First-principles data

Compound & Case & Functional & Remark & E(+2/+1) - E$_{VBM}$ [eV] & E$_{CBM}$ - E(+2/+1) [eV] & E(+1/0) - E$_{VBM}$ [eV] & E$_{CBM}$ - E(+1/0) [eV] \\
\hline
tellurantimony (antimony telluride) & Nb on the Sb site & HSE06 & an unsure finite-size correction; spin-orbit coupling matters here, and is left out; less sure for a partly filled d or f shell; a charge may not be stable; this method missed its lab check & 0.04 & 0.43 & 0.11 & 0.37 \\